Calculated properties

formula  symmetry  case  functional  bulk modulus [GPa]
ZnMgSeTe  Pmm2  -  SevenNet-l3i5 (machine-learned potential)  44
Ta4C3  R-3m  on the lattice of Hf4C3  r²SCAN  138
ZrMo3  Fm-3m  on the lattice of TiMo3  PBEsol  296
LaBaS2Cl  P4/nmm  -  PET-MAD-S 1.6 (machine-learned potential)  40
Zn3Hg4MgS8  P3m1  -  PET-MAD-S 1.6 (machine-learned potential)  61
Zn2CuPdEu4  P-6m2  -  r2SCAN+D3(BJ)  29
Mo5Ta3  Imm2  -  PBEsol  255
BiCaBa  P4/nmm  -  PBEsol  27